According to DD-RSH-CAM, a barium atom occupying a silicon lattice site in zinc blende Ge<sub>0.5</sub>Si<sub>0.5</sub> (remark: not converged with the cell's size; a charge may not be stable; unreliable, as a larger cell changes the relaxation energy greatly) has a mean phonon energy of the q → q + 1 hole-capture transition with q = -1 of 21 meV.